DFT results

| Formula | System | Method | Remark | Result |
|---|---|---|---|---|
| hydroxylated anatase TiO2(001) surface (4.7 terminal OH/nm²) | C atom (in C9H21O6Ti; bonded to H, O and 2 C; one of 2 alike) of the adsorbed product of the step O-Ti(OiPr)3* + O3 → O-Ti(OiPr)2(OCMe2-OOOH)* (earlier: Ti(OiPr)4 binds at O-H and loses OiPr as iPrOH), adsorbed at a surface density of 0.78 × 10¹⁴ per cm² | HSE06 ΔSCF on r2SCAN+rVV10 geometries | not checked against measurements; the real surface's full reconstruction is left out; the product may have lower forms | core-level C 1s binding-energy shift (relative to C bonded to H, O and 2 C in gaseous Ti(OiPr)4) -0.48 eV |
| Ni(cyclo[C(CHCH3)CHCHCHCH])(EtCp) adsorbed on Ni/Si-terminated NiSi(010) (axes b < a < c) | - | r2SCAN+rVV10//rev-vdW-DF2 | the same calculation in rev-vdW-DF2 missed its lab check; an adsorbate's ring lies on the surface, and has nearly left its metal | formation energy referenced to solid Ni and gas-phase CH4 and H2 13.06 eV |
| 4H-SiC(0001) slab whose top Si atoms each carry one OH | ordered monolayer of the silanetriol C6H8O3Si (O-H* + R-Si(OH)3 → O-Si(OH)2R* + H2O, R = phenyl), packing density 4.88 molecules/nm², 2 per supercell | rev-vdW-DF2 | not checked against measurements; on the hexagonally stacked one of this polytype's two terraces; the silanes aren't cross-linked | grafting energy per molecule from the vapour onto the ungrafted surface (favourable when negative) 0.29 eV; energy change per unit area on reaction of the gas with the uncoated surface (negative if energy is released) 1.4 eV/nm² |
| interstitial H at the IrAl(110)/O-terminated α-quartz SiO2(0001) interface | one solute atom per 1.27 nm², with SiO2 strained 1.4% and -0.6% to fit a 10:6 surface-cell match at 0° rotation | RPBE | not checked against measurements; an idealized interface, with no sites tried inside the SiO2; the partner has distorted | E_seg at the most stable site, relative to a bulk IrAl interstitial site (negative = bound) -2.38 eV |